crystal	symmetry	functional	remark	result
BaCu4SeS2	P4/mmm	HSE06	-	computed E$_{g}$ 0.76 eV
SrMgInGe$_{2}$	I$\bar{4}$m2, tetragonal	r2SCAN	metallic, and in good metals electrons carry most of the heat	B/G 2.45; speed of sound (longitudinal) 3.92 km/s; transverse sound velocity 2.02 km/s; average sound velocity 2.26 km/s; Debye temperature (Θ$_{D}$) 232 K; minimum phonon thermal conductivity 0.53 W/(m·K)
Cs$_{3}$PbCd$_{2}$Cl$_{9}$	P$\bar{3}$m1, trigonal	r2SCAN+rVV10	-	principal EFG component V$_{zz}$ at the Pb site -0.78 ×10²¹ V/m²; EFG asymmetry (Pb) 0.00; principal EFG component V$_{zz}$ at the Cd site 0.31 ×10²¹ V/m²; EFG asymmetry (Cd) 0.00
La$_{3}$NiZn$_{2}$	Pnma, orthorhombic	r2SCAN	-	average partial charge on lanthanum by Bader partitioning 1.07 e; average partial charge on nickel by Bader partitioning -1.08 e; average partial charge on zinc by Bader partitioning -1.07 e
CrMn$_{3}$Pd$_{12}$	P4/mmm, tetragonal	r2SCAN	-	heat of formation -0.31 eV per atom
LaY$_{5}$N$_{6}$	C2/m, monoclinic	r2SCAN	-	electron band mass 0.24 mₑ
Ca2IrZnC	P4/mmm	r2SCAN	-	heat of formation -0.33 eV per atom
ScMgAu$_{2}$Al$_{2}$	P$\bar{3}$m1, trigonal	r2SCAN	-	mean atomic volume 17.8 Å3/atom
Ca$_{2}$NbPt$_{3}$Si$_{4}$	P$\bar{4}$m2, tetragonal	r2SCAN	-	reflectivity at 450 nm 52 %; reflectivity at 550 nm 61 %; reflectivity at 633 nm 54 %; reflectivity at 650 nm 54 %
PtAu$_{5}$Zn$_{6}$	Immm, orthorhombic	r2SCAN	-	ratio of absorption cross-section to particle volume for a small sphere suspended in water at wavelengths of 400 to 700 nm 22 μm²/μm³; ratio of absorption cross-section to particle volume for a small sphere suspended in water at wavelengths of 700 to 1350 nm 1.1 μm²/μm³
Sc2ZrCu4Ge4	Immm	r2SCAN	-	mean atomic volume 15.7 Å3/atom
NiIrTeO$_{6}$	P$\bar{3}$1c, trigonal	r2SCAN+U	-	principal EFG component V$_{zz}$ at the Ni site -0.65 ×10²¹ V/m²; EFG asymmetry (Ni) 0.00; magnitude of e²qQ/h at the Ni site 2.53 MHz; highest nuclear quadrupole resonance frequency of nickel 1.27 MHz; principal EFG component V$_{zz}$ at the Te site 6.85 ×10²¹ V/m²; EFG asymmetry (Te) 0.00
Y$_{6}$In$_{2}$BO	Fm$\bar{3}$m, cubic	r2SCAN	-	L* (CIELAB colour) 76; CIELAB red-green coordinate a* -6; CIE b* 2; chroma (C*$_{ab}$) 6
Co3Zn4	I4/mmm	r2SCAN	-	magnetisation μ$_{0M}$ 0.67 T; DOS spin polarization at E$_{F}$ -30 %
TaMn$_{4}$Al	F$\bar{4}$3m, cubic	r2SCAN	-	bandgap calculated with spin–orbit coupling (SOC) 0.00 eV
Ba2ThPuS6	P21/c	r2SCAN+rVV10	-	mean atoms-in-molecules (AIM) basin volume for Ba 27.5 Å³; mean atoms-in-molecules (AIM) basin volume for Th 20.6 Å³; mean atoms-in-molecules (AIM) basin volume for Pu 18.6 Å³; mean atoms-in-molecules (AIM) basin volume for S 31.9 Å³
Ba$_{4}$CoOs$_{2}$O$_{12}$	R$\bar{3}$m, rhombohedral	r2SCAN+U	-	per-atom electron population of the occupied Ba(5p) states 5.9; occupied Ba 5p band center relative to the Fermi level -11.90 eV; per-atom electron population of the occupied Co(3d) states 7.1; occupied Co 3d band center relative to the Fermi level -3.78 eV; per-atom electron population of the occupied Os(5d) states 4.8; occupied Os 5d band center relative to the Fermi level -6.43 eV
Sr$_{3}$Ag$_{2}$Sb$_{3}$	Cmcm, orthorhombic	r2SCAN+rVV10	-	reflectivity at 450 nm 44 %; reflectivity at 550 nm 35 %; reflectivity at 633 nm 36 %; reflectivity at 650 nm 36 %
ZnGa$_{5}$Al$_{4}$	I4, tetragonal	r2SCAN	-	mean atomic volume 17.9 Å3/atom
Ba$_{5}$H(BO$_{3}$)$_{3}$	C222$_{1}$, orthorhombic	r2SCAN	-	per-atom electron population of the occupied O(2p) states 5.2; barycentre of the filled part of the O 2p band referenced to the valence band edge E$_{v}$ -2.33 eV
Ca2CoZnC	P4/mmm	r2SCAN	-	ε$_{2}$ at 3 eV excluding the intraband (Drude) term 7.4; ε$_{2}$ at 5 eV excluding the intraband (Drude) term 3.5
Ir$_{3}$ZnGa$_{2}$	P4/mmm, tetragonal	r2SCAN	-	worst-axis resistivity scaling figure of merit ρ$_{0}$ × λ 20.2 ×10⁻¹⁶ Ω m²
TaFeRuPt	Pmmm, orthorhombic	r2SCAN	-	ε$_{1}$ at 633 nm 17; imaginary relative permittivity (2nk) at 633 nm 34
V$_{2}$WO$_{8}$	Cm, monoclinic	HSE06	-	computed E$_{g}$ 2.67 eV
Cd$_{2}$PbAs$_{2}$	P$\bar{3}$m1, trigonal	r2SCAN+rVV10	-	reflectivity at 450 nm 62 %; reflectivity at 550 nm 58 %; reflectivity at 633 nm 54 %; reflectivity at 650 nm 55 %
SrIn$_{12}$Bi$_{6}$	R$\bar{3}$, rhombohedral	r2SCAN+rVV10	-	ω$_{p}$ 3.70 eV; root-mean-square Fermi velocity 5.67 ×10⁵ m/s; product of resistivity and mean free path 21.7 ×10⁻¹⁶ Ω m²; smallest principal plasma frequency 3.64 eV; largest principal value of ω$_{p}$ 3.81 eV; ρ × λ (best axis) 20.7 ×10⁻¹⁶ Ω m²
CrFe3B2	Fmm2	r2SCAN	-	DOS at the Fermi level 0.56 per eV per atom
CsRb$_{3}$K$_{4}$Br$_{8}$	R$\bar{3}$m, rhombohedral	r2SCAN+rVV10	-	average partial charge on cesium by Bader partitioning 0.82 e; average partial charge on rubidium by Bader partitioning 0.84 e; average partial charge on potassium by Bader partitioning 0.84 e; average partial charge on bromine by Bader partitioning -0.84 e
CoPdP	P4/nmm, tetragonal	r2SCAN	-	bulk modulus K 198 GPa
Na$_{2}$Cr$_{3}$Cl$_{8}$	C2/m, monoclinic	r2SCAN+U+rVV10	-	mean atomic volume 23.4 Å3/atom
Cs2MoSe4	Pnma	r2SCAN+rVV10	-	energy above the convex hull 0.0 meV/atom; crystal binding energy relative to isolated atoms 3.66 eV per atom; density ρ 4.49 g/cm3
Lu$_{2}$GeI$_{2}$	R$\bar{3}$m, rhombohedral	HSE06	-	computed direct band gap 1.13 eV; bandgap calculated with spin–orbit coupling (SOC) 0.42 eV; computed lowest direct energy gap with spin–orbit effects 1.11 eV